Computed values

With ωB97M-V/SMD//B3LYP-D4 with no outer waters, we obtain for aqueous [In(C2H3N3)(OH)(H2O)4]²⁺ (octahedral, singlet, ligand bound by 1 ring N, protonated at ring N; ligand, in any protonation state: 1,2,4-triazole) an In–ligand Wiberg bond order (ring N donor) of 0.37, a WBO(In–OH) of 0.61 and a WBI(In–OH₂) of 0.28.